Calculated properties

## the transition state for diffusion of H into the Si-terminated CoSi2(111) surface, 2.0 H atoms/nm², between its most stable site up to 2.58 Å deep and that 2.58 to 5.16 Å deep
rev-vdW-DF2 results
H vibrational frequency (lower of two transverse modes, frozen lattice): 306 cm⁻¹
upper transverse-mode frequency of hydrogen in the rigid-lattice approximation: 1753 cm⁻¹

## subsurface hydrogen occupying an interstitial position in Cu(100), 1.7 H atoms/nm², lowest-energy site 2.15–4.3 Å below the surface
rev-vdW-DF2 results
wavenumber ν̃ of the lowest of three localised hydrogen vibrations in a static lattice: 675 cm⁻¹
wavenumber ν̃ of the second highest of three localised hydrogen vibrations in a static lattice: 706 cm⁻¹
vibrational wavenumber of H in the frozen host (highest of its three modes): 710 cm⁻¹